DFT results

- Pb4SnSe3Te2 [R3m], +0.75% biaxial strain in the (11-20) plane: GFN1-xTB (tight binding) volume 27.0 Å3/atom
- Ga2STe2 [Imm2], +1.5% biaxial strain in the (100) plane: HSE06 hybrid DFT volume 30.2 Å3/atom
- trigonal Hg3ZnS2Se2 [P3m1, #156], +1% axial strain in the [1-100] direction: DFT (PBEsol) volume 25.5 Å3/atom
- orthorhombic copper cadmium zirconium telluride (Cu2CdZrTe4) [Aem2, #39]: HSE06 hybrid DFT volume 30.9 Å3/atom
- tetragonal magnesium cadmium oxide (MgCdO2) [P4/nmm, #129]: SevenNet-l3i5 (machine-learned potential) volume 11.9 Å3/atom
- trigonal zirconium nickel silicide (Zr2Ni12Si7) [P-3, #147]: MACE-MPA-0 (machine-learned potential) volume 12.6 Å3/atom
- HfTi5Sn4 [P4/m], -0.75% biaxial strain in the (001) plane: MACE-MPA-0 (machine-learned potential) volume 19.5 Å3/atom
- Mo2VReS8 [Imm2], -2.4% biaxial strain in the (010) plane: PET-OMat-S+D3(BJ) (machine-learned potential) volume 16.5 Å3/atom